crystal  space group  method  result
Na6AmO6  R-3  r2SCAN  DOS effective mass m_d* of the conduction band 8.7 mₑ; effective density of states in the conduction band at 300 K 6.4e+20 cm^-3; energy separation to the next conduction band of the same spin 0.77 eV; effective hole mass 25 mₑ; hole density-of-states effective mass 12 mₑ; effective valence band density of states (300 K) 1.1e+21 cm^-3
monoclinic Tl₂CuHgCl₆  C2/m  r²SCAN+rVV10  DOS effective mass m_d* of the conduction band 6.9 mₑ; effective density of states in the conduction band at 300 K 4.6e+20 cm^-3; energy separation to the next conduction band of the same spin 1.84 eV; effective hole mass 8.1 mₑ; hole density-of-states effective mass 10 mₑ; effective valence band density of states (300 K) 8.3e+20 cm^-3
tetragonal Rb₂TlTaSe₄  I4̄2m  r²SCAN+rVV10  DOS effective mass m_d* of the conduction band 1.1 mₑ; effective density of states in the conduction band at 300 K 2.9e+19 cm^-3; energy offset of the second conduction band from the first 0.50 eV; effective hole mass 1.2 mₑ; hole density-of-states effective mass 5.8 mₑ; effective valence band density of states (300 K) 3.5e+20 cm^-3
triclinic C₁₆H₂₃N₃O₆  P1  r²SCAN+rVV10  DOS effective mass m_d* of the conduction band 5.5 mₑ; effective density of states in the conduction band at 300 K 3.2e+20 cm^-3; energy offset of the second conduction band from the first 0.99 eV; effective hole mass 7.7 mₑ; hole density-of-states effective mass 6.1 mₑ; effective valence band density of states (300 K) 3.7e+20 cm^-3
orthorhombic Ca₄MgSi₂N₆  Fddd  r2SCAN  DOS effective mass m_d* of the conduction band 0.53 mₑ; effective density of states in the conduction band at 300 K 9.6e+18 cm^-3; energy offset of the second conduction band from the first 0.00 eV; effective hole mass 1.6 mₑ; hole density-of-states effective mass 4.3 mₑ; effective valence band density of states (300 K) 2.2e+20 cm^-3
LuAuS2  P63/mmc  r²SCAN+rVV10  DOS effective mass m_d* of the conduction band 1.9 mₑ; effective density of states in the conduction band at 300 K 6.6e+19 cm^-3; energy offset of the second conduction band from the first 0.56 eV; effective hole mass 0.54 mₑ; hole density-of-states effective mass 0.86 mₑ; effective valence band density of states (300 K) 2e+19 cm^-3
Rb3K2AgF6  C2/m  r2SCAN  DOS effective mass m_d* of the conduction band 0.60 mₑ; effective density of states in the conduction band at 300 K 1.2e+19 cm^-3; energy offset of the second conduction band from the first 2.80 eV; effective hole mass 31 mₑ; hole density-of-states effective mass 30 mₑ; effective valence band density of states (300 K) 4.2e+21 cm^-3
triclinic Cu₃CoF₈  P1  r²SCAN+U  DOS effective mass m_d* of the conduction band 8.6 mₑ; effective density of states in the conduction band at 300 K 6.3e+20 cm^-3; energy separation to the next conduction band of the same spin 0.21 eV; hole density-of-states effective mass 25 mₑ; effective valence band density of states (300 K) 3.1e+21 cm^-3; energy separation to the next valence band of the same spin 0.06 eV